Calculated properties

- GaAl3O6 (No. 148), R-3-ordered, unlike-pair fraction 12%: DFT-PBE energy relative to the R3 ordering 1.399 meV atom⁻¹
- InGa3O6 (No. 155): DFT-PBE (remark: doubtful: it includes the strain energy of another functional's geometry) energy relative to the R3 ordering 19.70 meV atom⁻¹